Simulation summary

Within r²SCAN, MnAuCu6 [P-6m2] (remark: not the ground state) is found to have an electronic density of states near the Fermi level (within about 0.4 eV) of 0.353 states/eV per atom, a spin polarization near the Fermi level of -9.97 % and a maximum local spin moment of 4.154 Bohr magnetons.

Ti2Ag [I4/mmm] was studied in WC, where its electronic density of states near the Fermi level (within about 0.4 eV) equals 0.788 states/eV per atom.

BiAg4Sr2Sb3 [P-4m2, #115] was studied in GGA-PBEsol, where its electronic density of states near the Fermi level (within about 0.4 eV) equals 0.260 states/eV per atom.

A neutral vacancy on the Sn sublattice (VSn) in Sn2GaNb5 [C2/c, #15] (simulation box of 32 atoms) was studied in HSE03, where its electronic density of states near the Fermi level (within about 0.4 eV) equals 0.543 states/eV per atom.

Within r²SCAN, ZnAu3Sc2Mg2 [P-4m2, #115] is found to have an electronic density of states near the Fermi level (within about 0.4 eV) of 0.463 states/eV per atom.

Within SG4, Pd3MgCa2Sb4 [P-4m2, #115] is found to have an electronic density of states near the Fermi level (within about 0.4 eV) of 0.366 states/eV per atom.

The neutral Bi self-interstitial (Bi(i)) in Sn3SbBi3 [P-1, #2] (simulation box of 28 atoms) was studied in HSE06, where its electronic density of states near the Fermi level (within about 0.4 eV) equals 0.458 states/eV per atom.

A Co atom occupying a Cu lattice site (CoCu) (next to 8 Al and 3 Ni) in Al9Cu4Ni2 [P-3m1, #164] (on 1 of 12 sublattice sites) was studied in r²SCAN, where its electronic density of states near the Fermi level (within about 0.4 eV) equals 0.196 states/eV per atom.

W4NbZr [F-43m, #216] was studied in OFR2, where its electronic density of states near the Fermi level (within about 0.4 eV) equals 0.587 states/eV per atom.

A P atom occupying a N lattice site (PN) in Mo2CrCN2 [P-6m2, #187] (on 1 of 8 sublattice sites) was studied in HSE06, where its electronic density of states near the Fermi level (within about 0.4 eV) equals 0.189 states/eV per atom, its spin polarization near the Fermi level equals 3.23 %, its net μ_spin per cell equals 8.41 Bohr magnetons and its maximum local spin moment equals 2.558 Bohr magnetons.

Within rVV10, an In atom occupying a Ti lattice site (InTi) in TiZrSeTe3 [Pm, #6] (on 1 of 4 sublattice sites) is found to have an electronic density of states near the Fermi level (within about 0.4 eV) of 0.400 states/eV per atom.

Fr8Pd4Sb3As [Imm2] was studied in r²SCAN, where its electronic density of states near the Fermi level (within about 0.4 eV) equals 0.608 states/eV per atom and its excess enthalpy over a mechanical mixture of Amm2 Fr2PdAs and Amm2 Fr2PdSb equals 6.774 meV/atom.